Calculated properties

* TaFeSb (#186), lattice fixed to that of ZrFeSb: DFT (PBEsol) mean distance to the closest neighbouring atom 2.533 angstrom, mean distance between the tantalum site and the 14 closest atoms 3.082 angstrom